Calculated properties

Formula, Space group, Method, Average Drude plasma frequency [eV]
A15 Nb₃Sn, -, "r²SCAN, from the Fermi surface", 3.55
Hf₈C₅, "R-3m, #166", "r²SCAN, from the Fermi surface", 2.34
B2 ZrPt, -, "r²SCAN, from the Fermi surface", 6.93
CoBe₂, "Cmcm, #63", "r²SCAN, from the Fermi surface", 4.89
Hf₃SiC, "Cmcm, #63", "r²SCAN, from the Fermi surface", 4.04
Lu₂C, "R-3m, #166", "r²SCAN, from the Fermi surface", 2.54
Sb₃Te₂Se₂, "C2/m, #12", "r²SCAN+rVV10, from the Fermi surface", 4.35
Li₆MgSn₂, "Pnnm, #58", "r²SCAN, from the Fermi surface", 2.82
Nb₂Se₃, "P2₁/m, #11", "r²SCAN, from the Fermi surface", 1.72
HfGaGe, "Cmcm, #63", "r²SCAN, from the Fermi surface", 5.19
Ti₃VC₄, "Cmmm, #65", "r²SCAN, from the Fermi surface", 4.67
Pt₅ZnAs, "P4/mmm, #123", "r²SCAN, from the Fermi surface", 4.22